crystal & space group & case & theory & result \\
\hline
La₄RuPt & C2/c, monoclinic & recoil-free γ-ray resonance absorption by ruthenium-99 & DFT-r2SCAN & chemical isomer shift of Ru relative to ruthenium metal 0.24 mm/s; electric quadrupole interaction parameter eQV_zz for ruthenium -1.43 mm/s; electric field gradient (EFG) Vzz at ruthenium nuclei -18.5 ×10²¹ V/m²; Ru-site field-gradient asymmetry parameter 0.55 \\
Ni₂Pt₈Ge & C2/m, monoclinic & - & DFT-r2SCAN & electric field gradient (EFG) Vzz at nickel nuclei 3.18 ×10²¹ V/m²; Ni-site field-gradient asymmetry parameter 0.82; magnitude of CQ(Ni) 12.4 MHz; highest zero-field quadrupole resonance frequency of the Ni nuclei 6.89 MHz; electric field gradient (EFG) Vzz at germanium nuclei -6.07 ×10²¹ V/m²; Ge-site field-gradient asymmetry parameter 0.93 \\